First-principles data

Zn4Sn4SbP7 [P1]
functional: r²SCAN
conduction-band effective mass: 0.09 m0

La2HfTiO7 [Imma]
functional: PBE
remark: doubtful
conduction-band effective mass: 1.63 m0

ZnPS3 [C2/m]
functional: LDA
conduction-band effective mass: 0.27 m0

Ba4Hf3ZrS12 [P-1]
functional: r²SCAN
conduction-band effective mass: 0.32 m0

PbSe [Cmcm]
functional: rev-vdW-DF2
conduction-band effective mass: 0.12 m0
measured: PbSe (Fm-3m): electron mass 0.3 m_e (density-of-states)

HfSnMoS6, two-dimensional crystal
functional: PBE
remark: doubtful: the gap is so narrow that the bands may be inverted
conduction-band effective mass: 0.43 m0

ordered InAl0.5Ga0.5O3 [R3]
functional: PBEsol
conduction-band effective mass: 0.23 m0

ordered W0.5Mo0.5Se1.5Te0.5 [Pmn21]
functional: PBE+D3(BJ)
remark: doubtful
conduction-band effective mass: 0.46 m0

GaAlPSb [R3m]
functional: r²SCAN
remark: doubtful
conduction-band effective mass: 0.29 m0

Cd2HfSiO6 [Cm]
functional: revPBE
conduction-band effective mass: 0.30 m0

ordered Cd0.25Mg0.25Zn0.5S0.5Se0.5 [P2]
functional: PBEsol
conduction-band effective mass: 0.14 m0

Zn3CdSe2S2 [Pm]
functional: PBEsol
conduction-band effective mass: 0.12 m0